DFT results

Compound & Space group & Theory & Remark & Relative energy vs. the P6422 polymorph [meV per atom] \\
\hline
vanadium disilicide (VSi$_{2}$) & I4/mmm, #139 & optB86b-vdW & doubtful: it includes the strain energy of another functional's geometry & 69.75 \\
carbon dioxide (CO$_{2}$) & P3$_{2}$21, #154 & MS2 & doubtful: it includes the strain energy of another functional's geometry & -179.6 \\